Q: What does r2SCAN+rVV10 with HSE06 band edges give for Ia-3 Dy2O3(110) on P63/mmc LiO(11-20) (remark: 4f levels left out)?
A: The valence offset (film less substrate) is -0.09 eV and the conduction offset (film less substrate) is 1.04 eV.

Q: What does r2SCAN+rVV10 with HSE06 band edges give for cubic In₂O₃(100) grown on tetragonal SrO₂(001)?
A: The valence offset (film less substrate) is -0.36 eV and the conduction offset (film less substrate) is -2.46 eV.

Task: estimate the r2SCAN+rVV10 result for F-43m GaAs(110) on P-4m2 AlInP2(100) [zincblende (110)], fit 3 (remark: this method missed its lab check).
Answer: valence offset (film less substrate) 0.57 eV and conduction offset (film less substrate) -0.31 eV
Experiment gives the interface of GaAs with In0.5Al0.5P a valence band offset of 0.62 eV (GaAs's edge is the higher) and a conduction band offset of 0.31 eV (In0.5Al0.5P's edge is the higher).

Q: What does r2SCAN+rVV10 with HSE06 band edges give for I-42d CuInS2(103) on I-42d AgAlS2(103) (remark: not checked against measurements)?
A: The valence offset (film less substrate) is 0.89 eV and the conduction offset (film less substrate) is -1.12 eV.